osmium monosilicide (Pm-3m, No. 221), freestanding 0.44-nm-thick (100)-oriented thin film, 3-layer slab, Si-terminated on both sides; PBEsol on rescaled r2SCAN geometries (remark: not checked against measurements); excess energy with respect to bulk at 0 K with diamond-cubic silicon as the reference for surplus atoms: 0.671 eV/atom; nominal-area surface energy γ (0 K, excess atoms at the chemical potential of bulk Si in the diamond structure): 1.87 J/m^2
platinum dialuminide (Fm-3m, No. 225), freestanding 0.83-nm-thick (110)-oriented thin film, number of atomic layers N = 4; PBEsol on rescaled r2SCAN geometries (remark: not checked against measurements); energy per atom relative to the bulk crystal at 0 K: 0.386 eV/atom; effective surface energy γ_eff at 0 K (excess energy per nominal area): 1.51 J/m^2
Os2Al3 (I4/mmm, No. 139), freestanding 2.83-nm-thick (001)-oriented thin film, 20-atomic-layer slab, Al-terminated on both sides, unrelaxed spacing of 1.26 Å to the subsurface Os layer; RPBE on rescaled r2SCAN geometries (remark: not checked against measurements); energy per atom relative to the bulk crystal at 0 K: 0.085 eV/atom; effective surface energy γ_eff at 0 K (excess energy per nominal area): 1.37 J/m^2
titanium (P6_3/mmc, No. 194), freestanding 0.67-nm-thick (10-11)-oriented thin film, slab of 6 atomic layers cleaved to leave Ti 0.37 Å above the underlying plane on each face; PBEsol on rescaled r2SCAN geometries (remark: not checked against measurements); energy per atom relative to the bulk crystal at 0 K: 0.674 eV/atom; effective surface energy γ_eff at 0 K (excess energy per nominal area): 2.14 J/m^2
NbSi2 (P6222), free-standing 1.08 nm diameter [2-1-10] nanowire, 30 atoms per repeat, as Nb10Si20; r2SCAN (remark: not checked against measurements; partly reconstructed from the ideal cut; magnetic here, unlike the bulk, perhaps spuriously); energy per atom relative to the bulk crystal at 0 K: 0.774 eV/atom; effective surface energy γ_eff at 0 K (excess energy per nominal area): 2.28 J/m^2
titanium trialuminide (I4/mmm, No. 139), free-standing [100] nanowire (d = 1.29 nm), D022, Al24Ti8 per repeat unit, i.e. 32 atoms; RPBE on rescaled r2SCAN geometries (remark: not checked against measurements); energy per atom relative to the bulk crystal at 0 K: 0.561 eV/atom; effective surface energy γ_eff at 0 K (excess energy per nominal area): 1.81 J/m^2
palladium monosilicide (Pnma, No. 62), freestanding 0.61-nm-thick (001)-oriented thin film, 8-atomic-layer slab, Si-terminated on both sides, unrelaxed spacing of 0.73 Å to the subsurface Pd layer; PBEsol on rescaled r2SCAN geometries (remark: not checked against measurements); energy per atom relative to the bulk crystal at 0 K: 0.532 eV/atom; effective surface energy γ_eff at 0 K (excess energy per nominal area): 1.79 J/m^2